{"compound": "α-Al₂O₃ (0001) (hydroxylated, bridging OH: 15.3 nm⁻²)", "system": "N atom (in C4H12N2Zr; bonded to 2 C and Zr; accepting an H bond from O; one of 2 alike) of the adsorbed product of the step O-H* + O-Zr(NMe2)3* → (O)2Zr(NMe2)2* + HNMe2 (earlier: Zr(NMe2)4 binds at O-H and loses NMe2 as HNMe2), surface coverage 0.73 nm⁻²", "method": "r²SCAN ΔSCF on r²SCAN+rVV10 geometries", "remark": "not checked against measurements; the product may have lower forms", "N 1s BE shift vs. N bonded to 2 C and Zr in TDMAZ vapor [eV]": -1.26, "initial-state contribution to the N 1s core-level shift relative to N bonded to 2 C and Zr in gas-phase Zr(NMe2)4 [eV]": -0.67, "final-state (screening) part of the N 1s shift (relative to N bonded to 2 C and Zr in gaseous Zr(NMe2)4) [eV]": -0.59}
{"compound": "non-crystalline SiO₂ with 1 mol of OH per 6 mol of Si (simulation cell Si₃₆O₇₅H₆)", "system": "reaction Si-OH + NH3 → Si-NH2 + H2O of one molecule with one Si-OH bond, at a representative 1.61 Å Si–O bond, with the attacked Si coordinated by 4 O, and the leaving O by 1 H and 1 Si at 125° to that bond", "method": "r²SCAN+rVV10", "remark": "barely checked against measurements; the glass is a bond-switching model; probably about 0.2 eV too low, to judge by coupled cluster on molecules", "transition-state energy relative to the gas-phase molecule and pristine glass [eV]": 1.23, "ΔE‡ relative to the molecule's lowest minimum beside the bond [eV]": 1.41}
{"compound": "dimerized Si(100) (2×1) with a monolayer of Cl, one on each dimer atom", "system": "reacted HfCp2Me2 (split into C11H13ClHf (with Cl from the slab, with no bond to the surface) and CH3 (on Si)), surface coverage 0.85 nm⁻²", "method": "r²SCAN on r²SCAN+rVV10 geometries", "remark": "other products may be lower", "adsorbate-induced vacuum level shift relative to the adsorbate-free surface [eV]": -0.40}
{"compound": "perovskite-structured SrSnO₃", "system": "(111) film at 0% biaxial strain, space group Pnma, pseudocubic axes a ≤ b ≤ c", "method": "DFT-PBEsol", "remark": "the same calculation in r2SCAN+rVV10 missed its lab check; r2SCAN+rVV10 missed a lab check of how strain shifts anatase's soft mode", "frequency of the a-polarised soft phonon [cm-1]": 119, "soft-mode frequency along the b axis [cm-1]": 150, "frequency of the c-polarised soft phonon [cm-1]": 150, "relative weight of the soft mode in the phonon part of the permittivity (E ∥ a)": 0.12, "soft-mode share of the b-axis lattice permittivity": 0.12, "soft-mode dielectric strength normalised to the sum over all polar phonons (E ∥ c)": 0.12}
{"compound": "amorphous In-Ga-Zn oxide (In:Ga:Zn = 1:3:6)", "system": "13 non-hydroxyl O atoms (those within 4 Å of the defect) at interstitial H (charge +1; as a hydroxyl; nearest metals Ga at 2.4 Å, Zn at 2.4 Å, Zn at 2.6 Å, Ga at 3.2 Å and Zn at 3.4 Å)", "method": "DFT-r2SCAN", "remark": "not checked against measurements; a learned potential made the glass; without the cell's charged background, about 0.2 eV higher per unit of positive charge", "mean initial-state chemical shift in O 1s binding energy with respect to the same sites in the defect-free host [eV]": 0.13}
{"compound": "Ba-doped polar orthorhombic HfO₂ (Pca2₁) with Ba on 6.25% of cation sites and charge-compensating vacancies on 3.12% of O sites", "system": "(001) layer biaxially strained by 0%, one Hf₃₀Ba₂O₆₂ quasirandom cell, no configurational averaging", "method": "r²SCAN+rVV10", "remark": "not checked against measurements", "lattice parameter a [Å]": 5.278, "b-axis length [Å]": 5.013, "unit-cell parameter c [Å]": 5.103}
{"compound": "an isolated pair of neutral He and Sn atoms", "system": "lowest electronic state found, relative to the separate atoms", "method": "scalar-relativistic CCSD(T)", "remark": "not checked against measurements", "V(r = 0.8 Å) [eV]": 55.87, "V(r = 0.9 Å) [eV]": 35.71, "V(r = 1 Å) [eV]": 22.87, "V(r = 1.1 Å) [eV]": 14.74, "V(r = 1.2 Å) [eV]": 9.599, "V(r = 1.3 Å) [eV]": 6.327}
{"compound": "FSG dielectric (SiOF) with [F] = 7 at.% (Si₃₆F₈O₆₈)", "system": "reaction Si-O + H2 → Si-H + H-O of one molecule with one Si-O bond, single bond of length 1.62 Å chosen for a low saddle-point energy, nearest neighbours 1 F and 3 O for the attacked Si and 2 Si for the leaving O, angle at the latter 122°", "method": "transition-state theory on r²SCAN+rVV10", "remark": "not checked against measurements; the glass is a bond-switching model; may be several orders of magnitude too high; no tunnelling or back reaction", "log10 of the rate constant in s⁻¹ from the pre-reaction complex at 25 °C": -29.0, "log10 of the reaction rate per bond in s⁻¹ at 25 °C, in equilibrium with the gas at 1 bar": -32.6}
{"compound": "polar orthorhombic ZrO₂ (space group 29) with a cation-site Ti fraction of 6.25%", "system": "(111) layer biaxially strained by 0%, one Zr₃₀Ti₂O₆₄ quasirandom cell, no configurational averaging", "method": "r²SCAN+rVV10", "effective number of nearest neighbors of Ti": 5.7, "average first-shell bond length of Ti [Å]": 2.005, "effective number of nearest neighbors of Zr": 6.7, "average first-shell bond length of Zr [Å]": 2.143, "effective number of nearest neighbors of O": 3.4, "average first-shell bond length of O [Å]": 2.131}
{"compound": "gas-phase dissociative ionization e⁻ + PCl2(NEtMe) → PCl2⁺ + NEtMe + 2 e⁻", "method": "PBE0-D3(BJ)//ωB97X-D3(BJ)", "remark": "not checked against measurements", "thermochemical threshold at 0 K [eV]": 11.64}
{"compound": "Ge_Si in NiSi₂(111) (Si termination, depth 4.6 Å)", "method": "rev-vdW-DF2", "vertical position of Ge above the clean surface's outermost atoms [Å]": -4.60, "Ge offset from the lattice site [Å]": 0.02, "Ge–Ni NN distance [Å]": 2.41, "Ge–Si NN distance [Å]": 2.73, "QTAIM charge of Ge [e]": 0.17, "max. host atom displacement [Å]": 0.06}
{"compound": "elementary step cyclo[CH(SiH₂)CHCHCHCH]* → cyclo[CH(SiH)CHCHCHCH]* + H* over Si-terminated PtSi(011) (lattice parameters b < a < c)", "method": "harmonic transition-state theory on r²SCAN+rVV10//rev-vdW-DF2", "remark": "the same calculation in rev-vdW-DF2 missed its lab check on barriers; the barrier may be too low, as DFT didn't follow the whole path", "log10 of the forward rate coefficient in s⁻¹ at 200 °C": 5.5, "log10 of the forward rate coefficient in s⁻¹ at 300 °C": 6.9, "log10 of the forward rate coefficient in s⁻¹ at 400 °C": 7.8, "base-10 logarithm of the per-site reverse rate constant in s⁻¹ at 300 °C and unit coverages": 3.8}
{"compound": "hexagonal silicon carbide", "space_group": "P6₃mc, No. 186", "system": "Si vacancy at the C core of the basal 90° Shockley partial, 4H polytype, Burgers vector 1/3⟨1-100⟩, line along ⟨11-20⟩, glide plane (0001), core structure: glide set, with the double-period reconstruction, one defect per 12.3 Å of line", "method": "DFT-r2SCAN", "remark": "a neighbour fills the vacancy at the core or in the bulk", "separation between the most favourable binding site and the centre of the dislocation core in charge state 0 [Å]": 0.6}
{"compound": "one Au atom on free-standing monolayer 1H-MoS2 with one S vacancy in the upper face, at 2% biaxial tension", "method": "HSE06+rVV10 on r²SCAN+rVV10 geometries", "remark": "not checked against measurements", "permeation barrier through the sheet from the upper side, relative to the adsorption site where the atom lands [eV]": 5.04, "activation energy for passing through the sheet from below, starting from the landing site [eV]": 2.88}
{"compound": "interstitial O in amorphous InGaZnO₄ (cooling rate of 270 × 10¹² K/s)", "system": "at a site where it rests at charge 0 as a peroxide ion, with O bonded to Zn at 2.02 Å, Ga at 2.06 Å, and O bonded to Ga at 1.98 Å, Zn at 2.03 Å, Fermi level at the conduction band minimum, against ½O2", "method": "DD-PBE0", "remark": "a learned potential made the glass; not checked against measurements, and a related check on crystals missed; a single hole may be bound too weakly; one site in one model; includes a lasting rearrangement of the glass", "energy required to form the defect in charge state -1 [eV]": -0.97}
{"compound": "SH incorporated substitutionally on the selenium sublattice of a free-standing InSe monolayer", "method": "r²SCAN+rVV10", "remark": "a shallow level, mostly set by the cell's size; depends on the cell's size; one charge is never the lowest in HSE06 (negative U); such values missed their lab check", "transition level ε(0/+) measured from the VBM [eV]": 1.62, "transition level ε(0/+) measured down from the CBM [eV]": 0.45, "ε(+1/0) − E_vac [eV]": -4.65}
{"compound": "amorphous 2:1:2 indium-gallium-zinc oxide", "system": "O atom (neighbours Ga at 1.92 Å (which has 4 O), In at 2.11 Å (5 O), In at 2.21 Å (4 O); 3.25 Å from the defect) at an O vacancy (charge +1; the missing O was bonded to 3 In and 1 Zn; nearest metals In at 2.0 Å, Zn at 2.1 Å, In at 2.2 Å, In at 2.6 Å and Zn at 3.6 Å)", "method": "DFT-r2SCAN", "remark": "not checked against measurements; a learned potential made the glass; this form is never the stable one in HSE06", "isotropic ¹⁷O hyperfine constant a_iso [MHz]": -33.3, "¹⁷O hyperfine tensor eigenvalue closest to zero [MHz]": -26.0, "principal ¹⁷O hyperfine coupling constant of intermediate magnitude [MHz]": -26.2, "principal ¹⁷O HFCC (largest in magnitude) [MHz]": -47.7}
{"compound": "zinc-blende AlAs", "space_group": "F-43m", "system": "C on As's site, in its lowest form at each charge", "method": "DFT-HSE06", "remark": "not checked against measurements", "defect relaxation volume in charge state -1 at EF = E_VBM [Å³]": -29.4, "relaxation volume for q = -1, EF at the CBM [Å³]": -25.9, "dE_f/dε_∥ ((001) biaxial strain, tension positive, charge state -1, EF = E_VBM) [meV/%]": 145, "slope of defect formation energy vs. tensile strain, uniaxial stress along [110], charge -1, Fermi level at the valence band edge [meV/%]": 71}
{"compound": "the reaction AlI3* + CoCl2* → AlClI3* + CoCl* on Al/Co-terminated CoAl(110)", "method": "RPBE//rev-vdW-DF2", "remark": "this method puts whole depositions too far uphill; an adsorbate has partly split; the program warned about an electronic state", "reaction energy E_rxn, non-interacting separate adsorbates [eV]": 0.08}
{"compound": "the reaction Rh(C2H4)* → Rh* + C2H4* on Rh(111)", "method": "optB88-vdW//rev-vdW-DF2", "remark": "this method puts whole depositions too far uphill", "reaction energy E_rxn, non-interacting separate adsorbates [eV]": 0.35}
{"compound": "gas-phase reaction TaF5(NCMe) → TaF5 + MeCN", "system": "NCMe: acetonitrile", "method": "PBE0-D3(BJ)", "Ta-N bond length to the leaving ligand in the reactant [Å]": 2.298, "total Wiberg-Mayer bond order to the dissociating ligand": 0.34, "compliance-based force constant of the bond that breaks [N/m]": 102, "Q_Bader(L), L = leaving ligand, reactant geometry [e]": 0.09, "electronic bond dissociation energy without fragment relaxation [kJ/mol]": 130}
{"compound": "La + Lu system (two neutral atoms in free space)", "system": "lowest-energy electronic solution found", "method": "scalar-relativistic r²SCAN", "HOMO energy at 0.4 Å [eV]": -4.80, "HOMO energy at 0.45 Å [eV]": -2.79, "HOMO energy at 0.5 Å [eV]": -4.41, "HOMO energy at 0.6 Å [eV]": -4.12, "HOMO energy at 0.7 Å [eV]": -1.80, "HOMO energy at 0.8 Å [eV]": -3.69}
{"compound": "monoclinic β polymorph of Ga₂O₃ (C2/m) with Ga-site Ce doping (site fraction 4.17%, dopant density 1.6×10²¹/cm³)", "system": "neutral dopant in a periodic supercell, site coordinated by 6 O, undoped r2SCAN lattice parameters, Cs site symmetry, without SOC", "method": "DFT-r2SCAN", "remark": "not checked against measurements; dopant states pin the Fermi level, so the carrier count is an estimate", "ΔEV on doping (host-core aligned) [eV]": -0.033, "unfolded spectral weight of the valence band maximum [%]": 89, "Ce character of the VBM [%]": 0.5, "minority-minus-majority spin splitting of the valence band maximum (VBM) [eV]": 0.000, "CBM shift upon doping, with host-core alignment [eV]": 0.152, "remaining spectral weight at the bottom of the conduction band [%]": 90}
{"compound": "S + Au system (two neutral atoms in free space)", "system": "lowest-lying state found, unrestricted orbitals", "method": "scalar-relativistic r²SCAN", "net number of unpaired electrons at 1.3 Å": 1, "net number of unpaired electrons at 1.4 Å": 1, "net number of unpaired electrons at 1.5 Å": 1, "net number of unpaired electrons at 1.6 Å": 1, "net number of unpaired electrons at 1.8 Å": 1, "net number of unpaired electrons at 2 Å": 1}
{"compound": "cubic Li₂AgSn", "space_group": "F4̄3m, No. 216", "system": "r2SCAN-optimized geometry", "method": "LAK + Boltzmann transport with a constant mean free path", "remark": "the same calculation in r2SCAN missed its lab check", "1/(e·abs(mean RH)) at 295 K [×10²² cm⁻³]": 2.55, "Hall mobility per nm of mean free path at 295 K [cm2/V·s]": 2.01}
{"compound": "first transition state in the aqueous cleavage of the Si-O bond of Si(CH3)2(OH)-OH (a cluster model of a low-k organosilicate) by HF", "system": "3 further explicit waters, etchant at 1 mol/L, associative path; at this point: Si-F forms and 3 H transfers", "method": "B3LYP-D4/C-PCM", "length of the Si–O bond to the leaving group [Å]": 1.748, "absolute value of the imaginary frequency [cm-1]": 542, "Si···F distance for the bond being formed [Å]": 1.989, "angle between the forming bond and the leaving-group bond [degrees]": 172}
{"compound": "amorphous 3:1:2 indium-gallium-zinc oxide", "system": "In atom (bonded to 6 O at 2.07 to 2.36 Å), melt-quench model no. 6, without defects", "method": "HSE06 on r²SCAN geometries", "remark": "such values missed their lab check, which had only other elements; a learned potential made the glass", "¹¹⁵In quadrupolar coupling constant C_Q [MHz]": 145}
{"compound": "Ru at the Σ9 (114)[1-10] symmetric tilt grain boundary in bcc Mo", "system": "substituting for Mo, 1.19 solute atoms per nm²", "method": "r²SCAN + Landauer transport", "remark": "this method missed its lab check on pure metals' clean boundaries; may not be converged", "solute-induced increase in specific grain boundary resistance [fΩ m²]": 0.031, "area-specific resistance [fΩ m²]": 0.922, "R̄ [%]": 53.1, "Landauer conductance per unit area [×10¹⁵ S/m²]": 0.5763}
{"compound": "tetragonal molybdenum disilicide", "space_group": "I4/mmm, No. 139", "system": "solute Au atoms, chemical potentials bounded by the elemental phases or spontaneous vacancy formation, competing compounds not considered", "method": "DFT-r2SCAN", "remark": "not checked against measurements; may not be converged with the cell's size; this route is in doubt", "equilibrium activation energy for diffusion by the interstitial mechanism, relative to its most stable site (Mo-rich limit) [eV]": 5.23, "equilibrium activation energy for diffusion by the interstitial mechanism, relative to its most stable site (Si-rich limit) [eV]": 4.52}
{"compound": "vitreous ZrO₂", "system": "reaction Zr-O + NH3 → Zr-NH2 + H-O of one molecule with one Zr-O bond, one bond chosen for a low-lying TS, d(Zr–O) = 2.03 Å, ∠Zr–O–Zr = 106° and 110° from this bond, 7 O on the attacked Zr, 3 Zr on the leaving O", "method": "r²SCAN+rVV10", "remark": "barely checked against measurements; a learned potential made the glass; other bonds change too; probably about 0.2 eV too low, to judge by coupled cluster on molecules; the search is unsure in glasses with a metal; the attacked bond doesn't fully break", "transition-state energy relative to the gas-phase molecule and pristine glass [eV]": 0.21}
{"compound": "orthorhombic hafnia", "space_group": "Pca2₁, No. 29", "system": "aluminum-on-hafnium substitution (AlHf), charge +1, spin 1, about C1 symmetry, nucleus: Hf with 7 O at 2.08 to 2.22 Å, 2.16 Å from the atom with the most spin", "method": "r²SCAN on HSE06 geometries", "remark": "a lower, rearranged state exists; the electron may be partly the host's own; the isotropic part lacks core polarization", "isotropic hyperfine coupling constant of ¹⁷⁷Hf [MHz]": -9.69, "axial hyperfine constant b of hafnium-177 with A∥ = a + 2b [MHz]": -0.41}
{"compound": "CrCl₂ + O channel of gas-phase CrOCl₂ dissociation", "method": "r²SCAN-D4//ωB97X-D3(BJ)", "remark": "not checked against measurements", "ΔE_diss(0 K) [eV]": 5.25}